compound, case, method, remark, ¹H isotropic hyperfine coupling constant [MHz], weakest principal hyperfine coupling to the hydrogen-1 nucleus [MHz], intermediate-magnitude principal value of the ¹H hyperfine tensor [MHz], largest-magnitude principal value of the ¹H hyperfine tensor [MHz]
Ga₂O₃ with an amorphous structure, "H atom (neighbours Ga at 1.52 Å (which has 4 O); nearest O at 2.35 and 2.52 Å) at an O vacancy with one H 2.5 Å away (charge 0; as H on metal; the missing O was bonded to 3 Ga; the metals nearest to the vacant site are Ga at 1.8 Å, Ga at 1.8 Å, Ga at 2.5 Å, Ga at 3.1 Å and Ga at 3.4 Å)", LAK on r²SCAN geometries, not checked against measurements; a learned potential made the glass; this form is never the stable one in HSE06, 31.4, 29.2, 30.1, 34.8